Calculated properties

Compound, Space group, Case, Theory, Remark, Result
La₅PAs₄, Immm, "(100) slab, 4.3 Å thin film", HSE03+SOC, -, calculated minimum direct band gap 1.309 eV
RbCdInI₅Br, P1, -, HSE06, -, electron band mass 0.57 mₑ
Cr-Ru compound CrRu₂, C2/m, "(001) slab, 12.0 Å thin film", PBEsol, -, calculated energy band gap 0.00 eV
Ba6ZrS8, Fm-3m, "neutral Ba vacancy, 30-atom cell, from the pure elements", SevenNet-l3i5 (machine-learned potential), -, formation energy 5.02 eV
AlInB4N2Sb4, Cm, -, LDA, "doubtful: the average over energy may be far from the value at the Fermi level itself, and can even change the other way", N(E) within ~0.4 eV of E_F 0.116 states/eV per atom
magnesium titanium oxide (MgTi₄O₈), F-43m, "(001) slab, 4.2 Å thin film", BEEF-vdW, -, work function Φ 3.60 eV
A15 Ta₃Au, -, "Fe incorporated on the Au sublattice (Fe_Au), 1/8 substitution", r²SCAN+rVV10, -, N(E) within ~0.4 eV of E_F 1.013 states/eV per atom
Ca2Al2O5, Ima2, "Pd substituting for Ca, 1 in 8", r²SCAN+rVV10, -, total spin magnetic moment of the cell 2 μ_B; largest local magnetic moment (spin contribution) 1.304 μ_B
KLi2As, R-3m, "Ge substituting for As, 1 in 16", vdW-DF3-opt1, -, energy of substitution 2.20 eV
thallium fluoride (TlF), -, "(010) slab, ≈9 Å thick, Tl → K substitution at the outermost Tl sites", PBEsol, -, mean NN distance 2.472 Å; vertical height h between the lowest and highest atoms 6.689 Å; distance from a substituted site to the nearest host atom in the film 2.462 Å
C11b MoGe₂, -, "Sc incorporated on the Ge sublattice (Sc_Ge), 1/18 substitution", rev-vdW-DF2, doubtful: it includes the strain energy of another functional's geometry, energy of substitution -0.65 eV
In₃P₂As, P6₃mc, "(10-10) slab, 7.3 Å thin film", HSE06, -, E_vac − E_VBM 5.44 eV
LaNbO4, I41/a, "Ru substituting for Nb, 1 in 8", r²SCAN+rVV10, -, energy of substitution 8.08 eV
hafnium nitride (Hf₃N₂), R-3c, -, SevenNet-l3i5 (machine-learned potential), -, cell volume per atom 14.0 Å³/atom
rhodium germanide (Rh₃Ge₂), P-3m1, "Sn incorporated on the Ge sublattice (Sn_Ge), 1/12 substitution", N12, doubtful, N(E) within ~0.4 eV of E_F 0.332 states/eV per atom
WPd4, -, "(001) film, about 8 Å thick, with Ag for the outermost Pd", HSE06, -, calculated energy band gap 0.00 eV